r²SCAN run on ScCo2Si2 (space group I4/mmm) finished: maximum phonon wavenumber = 490 cm^-1, phonon band center = 284 cm^-1, θD (from mean phonon frequency) = 544 K, largest gap in the vibrational density of states (VDOS) = 86 cm^-1, phonon zero-point energy EZP = 52.7 meV atom⁻¹, gravimetric heat capacity at constant volume (298 K) = 0.481 J g⁻¹ K⁻¹
r²SCAN run on Na3AlAs2 (space group Ibam) finished: maximum phonon wavenumber = 367 cm^-1, phonon band center = 163 cm^-1, θD (from mean phonon frequency) = 313 K, largest gap in the vibrational density of states (VDOS) = 11 cm^-1, phonon zero-point energy EZP = 30.3 meV atom⁻¹, gravimetric heat capacity at constant volume (298 K) = 0.572 J g⁻¹ K⁻¹
r2SCAN+U run on BaV3O8 (space group P2_1/m) finished: maximum phonon wavenumber = 1061 cm^-1, highest long-wavelength LO phonon frequency ωLO = 1056 cm^-1, phonon band center = 384 cm^-1, θD (from mean phonon frequency) = 737 K, largest gap in the vibrational density of states (VDOS) = 241 cm^-1, phonon zero-point energy EZP = 71.4 meV atom⁻¹
r2SCAN+rVV10 run on YAsS3 (space group Ama2) finished: maximum phonon wavenumber = 375 cm^-1, highest long-wavelength LO phonon frequency ωLO = 374 cm^-1, phonon band center = 196 cm^-1, θD (from mean phonon frequency) = 375 K, largest gap in the vibrational density of states (VDOS) = 15 cm^-1, phonon zero-point energy EZP = 36.4 meV atom⁻¹
r²SCAN run on MgZnSeS (space group P3m1) finished: maximum phonon wavenumber = 389 cm^-1, highest long-wavelength LO phonon frequency ωLO = 389 cm^-1, phonon band center = 200 cm^-1, θD (from mean phonon frequency) = 384 K, largest gap in the vibrational density of states (VDOS) = 19 cm^-1, phonon zero-point energy EZP = 37.2 meV atom⁻¹
r2SCAN+rVV10 run on C4H6N4O2 (space group Cmcm) finished: maximum phonon wavenumber = 3347 cm^-1, highest long-wavelength LO phonon frequency ωLO = 3338 cm^-1
r2SCAN+U run on TiV2O6 (space group Cm) finished: maximum phonon wavenumber = 912 cm^-1, highest long-wavelength LO phonon frequency ωLO = 902 cm^-1, phonon band center = 405 cm^-1, θD (from mean phonon frequency) = 777 K, largest gap in the vibrational density of states (VDOS) = 8 cm^-1, phonon zero-point energy EZP = 75.3 meV atom⁻¹
r2SCAN+rVV10 run on PbCl2-type europium(II) chloride finished: maximum phonon wavenumber = 245 cm^-1, highest long-wavelength LO phonon frequency ωLO = 245 cm^-1, phonon band center = 136 cm^-1, θD (from mean phonon frequency) = 261 K, largest gap in the vibrational density of states (VDOS) = 0 cm^-1, phonon zero-point energy EZP = 25.3 meV atom⁻¹